tetragonal Ni$_5$Cu in #123, (101) slab, 4.8 Å thick film / PBEsol+SOC / surface energy γ 2.52 J/m2